DFT results

We ran WC on the (001) surface plane of tetragonal LaCo₄B₄ [P4₂/n] (3.8 Å film) (remark: doubtful: it includes the strain energy of another functional's geometry) and found that its surface energy per unit area is 2.89 J/m^2.

We ran DFT-r2SCAN on the (010) surface plane of monoclinic K₂HgTe₂ [C2/m] (7.0 Å film) and found that its ionisation energy is 4.99 eV.

When Zr_{Cu}× in tetragonal MgZr₄Cu [P4/mmm] (24-atom cell, from the pure elements) is calculated with r2SCAN-L (remark: doubtful: it includes the strain energy of another functional's geometry), the ΔE_f is 1.68 eV.

We ran DFT-PBEsol on trigonal SrMg₅P₄ [P3̄m1] and found that its calculated largest energy gap near the Fermi level is 1.119 eV and its calculated electronic gap between occupied and empty levels is 1.119 eV.

We ran DFT-HSE06 on a (11-20) film of SrGeF (about 8 Å thick (on the ordered crystal's own axes), with Si for the outermost Ge) (remark: doubtful) and found that its ionisation energy is 3.47 eV.

We ran DFT-r2SCAN on a neutral Rh-on-Cu antisite in Ti2MnRh2CuGa2 [P-4m2] (32-atom cell) and found that its average outward breathing displacement of the defect's nearest neighbours is 0.005 Å and its maximum atomic displacement in the host lattice is 0.030 Å.

We ran DFT-r2SCAN on RuCu3Zn4 [P4/mmm] and found that its cell parameter a is 3.936 Å and its lattice parameter c is 6.554 Å.

We ran DFT-PBEsol on the (100) surface plane of tetragonal CrIr₂Rh [I4/mmm] (3.8 Å film) and found that its E_vac − E_F is 5.26 eV.

When the (100) surface plane of orthorhombic La₂NiGaSi₂ [Imm2] (6.2 Å film) is calculated with AM05, the mean density of states in a window of roughly ±0.2 eV centred on E_F is 0.857 states/eV per atom.

When orthorhombic BaAlInPo₄ [I222] is calculated with DFT-r2SCAN, the formation enthalpy is -0.79 eV per atom.

When monoclinic CsFeI₂Br [C2/m] is calculated with HISS (remark: doubtful: it relaxed to a cell whose proportions differ from the given one's by over 8%), the effective mass of electrons is 1.70 m_e.

We ran DFT-r2SCAN on orthorhombic Fe₂HfSi₂ [Pbcm] and found that its mean density of states in a window of roughly ±0.4 eV centred on E_F is 0.495 states/eV per atom, its DOS spin polarization near E_F is 10.74 % and its maximum local spin moment is 1.758 Bohr magnetons.